Task: estimate the PBEsol result for CsBiS2 [R3m].
Answer: average electron effective mass 0.22 m_0

Task: estimate the MS1 result for trigonal B6P2AsSb3 [#156].
Answer: average electron effective mass 0.40 m_0

Q: What does HLE17 give for tetragonal B4CO4 [#82] (remark: doubtful)?
A: The average electron effective mass is 0.62 m_0.

Q: What does PBEsol give for triclinic MgCdPbSiPAs3 [#1] (remark: doubtful: the gap is so narrow that the bands may be inverted)?
A: The average electron effective mass is 0.04 m_0.

Q: What does r²SCAN give for tetragonal Ba4H4IBr3 [#107]?
A: The average electron effective mass is 0.52 m_0.

Q: What does optPBE-vdW give for monoclinic YNbO4 [#12]?
A: The average electron effective mass is 1.24 m_0.

Task: estimate the PBEsol result for Y4Te3Se3S [C2].
Answer: average electron effective mass 0.42 m_0

Q: What does LDA give for tetragonal Ca2TeH2 [#139]?
A: The average electron effective mass is 0.41 m_0.

Task: estimate the HSE06 result for monoclinic Ga4AlAs3N2 [#5].
Answer: average electron effective mass 0.11 m_0

Task: estimate the HSE06 result for cubic CsAlH4 [#216].
Answer: average electron effective mass 0.79 m_0

Task: estimate the r²SCAN result for trigonal KTlS [#156].
Answer: average electron effective mass 0.30 m_0

Task: estimate the r²SCAN result for trigonal BaSr2HfSn2O9 [#156].
Answer: average electron effective mass 0.32 m_0